Calculated properties

In₂SeS (space group R3m) | MACE-MPA-0+D3(BJ) (machine-learned potential) (remark: doubtful: the cell and its end members may not have kept one structure) | energy of mixing from InSe and InS in the R3m structure 13.55 meV/atom
In4SeS3 (space group R3m) | r2SCAN+rVV10 (remark: doubtful: the cell and its end members may not have kept one structure) | energy of mixing from InSe and InS in the R3m structure 4.764 meV/atom